| Formula | Symmetry | Case | Functional | Remark | Result |
|---|---|---|---|---|---|
| ordered Mg0.125Zn0.875S | P3m1 | - | SevenNet-l3i5 (machine-learned potential) | - | G_H 27.30 GPa; E_VRH 72.02 GPa; elastic constant C11 104.9 GPa; elastic constant C12 51.79 GPa; elastic constant C13 41.23 GPa; elastic constant C33 118.1 GPa |
| ordered Mg0.5Zn0.5S | I-42d | - | SCAN | - | theoretical band gap 3.35 eV |
| S6Te2Zr | C2/m | (001) plane strained biaxially by -2% | HSE06+D3(BJ) | without LO-TO splitting | ω_max(Γ) 332 cm-1 |
| ClF2Na | P63/mmc | - | evGW0@PBEsol | - | theoretical band gap 7.20 eV |
| Hf3NbRh2 | P4/mmm | - | GGA-PBEsol | - | density of states within about 0.2 eV of the Fermi energy 0.710 states/eV per atom; G_H 47.87 GPa; E_VRH 131.5 GPa; elastic constant C11 221.2 GPa; elastic constant C12 193.7 GPa; elastic constant C13 121.9 GPa |
| Y3Au2CuAl3 | P-62m | - | MACE-MPA-0 (machine-learned potential) | - | G_H 36.80 GPa; E_VRH 96.05 GPa; elastic constant C11 119.9 GPa; elastic constant C12 53.13 GPa; elastic constant C13 70.26 GPa; elastic constant C33 112.0 GPa |
| NbTi | Pm-3m | - | GGA-PBEsol | - | bulk elastic modulus 146 GPa |
| B6NbV2 | P6/mmm | - | PET-OMAD-S (machine-learned potential) | - | bulk elastic modulus 254 GPa |